We ran GGA-PBEsol on the band of the Si-O stretch of O bonded to Hf and Si (mixed with the Si-O stretch of OH bonded to Si; antisymmetric Hf-O stretch of O bonded to Hf and Si; the lower in wavenumber of 2 such; one mode per cell) at the reacting site after the step O-H* + O-HfBr3* → (O)2HfBr2* + HBr (earlier: HfBr4 binds at O-H and loses Br as HBr) on amorphous SiO2 with a surface OH density of 4.1 nm⁻² (cell area 1.5 nm²) (remark: one small patch, and a learned potential made the glass; the product may have lower forms) and found that its mean length of the stretching bonds is 1.625 Å.
When the band of the Hf-Cl stretch of Cl bonded to Hf (one mode per cell) at the reacting site after the step MoCl5 → MoCl4* + Cl* on clean (-111) facet of m-HfO2 (cell area 1.3 nm²) is calculated with rev-vdW-DF2 (remark: the product may have lower forms), the mean length of the stretching bonds is 2.407 Å.
When the band of the O-H stretch of hydrogen-bonded OH bonded to two Al (mixed with the O-H stretch of weakly hydrogen-bonded OH bonded to two Al; one mode per cell) at the reacting site after the step O-H* + SiH2Cl2 → O-SiH2Cl* + HCl on hydroxylated α-Al2O3(0001) slab bearing 15.3 bridging OH per square nanometer of surface (cell area 1.4 nm²) is calculated with rev-vdW-DF2 (remark: the product may have lower forms), the mean length of the stretching bonds is 0.970 Å.
We ran r2SCAN+rVV10 on the band of the antisymmetric C-H stretch of CH3 bonded to Al (2 modes per cell) at the reacting site after the step AlHMe2 → AlMe2* + H* on Mo(110) (clean) (cell area 1.1 nm²) (remark: the product may have lower forms) and found that its mean length of the stretching bonds is 1.095 Å and its Cartesian force constant between the bond's two atoms (along the bond) is 30.0 eV/Å².
When the band of the symmetric N-H stretch of NH2 bonded to Hf (the lower in wavenumber of 2 such; one mode per cell) at the reacting site before the step N-HfCl(NH2)2* + NH3 → N-Hf(NH2)3* + HCl (earlier: HfCl4 binds at N-H and loses Cl as HCl, then NH3 replaces the grafted group's Cl with NH2, releasing HCl (twice)) on β-Si3N4(0001) with 6.0 NH2/nm² and 6.0 NH/nm² (cell area 1.5 nm²) is calculated with rev-vdW-DF2, the mean length of the stretching bonds is 1.028 Å.